Crystal & Case & Functional & Remark & Transition level above valence band of Si0.75Ge0.25 (+2/0) [eV] \\
\hline
a Ge dangling bond (backed by three Si) with added Cl near the interface of SiO2 on relaxed Si0.75Ge0.25(001) & 0.6 Å into the Si0.75Ge0.25 from interface 2 & HSE06 hybrid DFT & one site in one model; one charge is only metastable; a lower structure may be missing; this method missed its lab check & -1.01 \\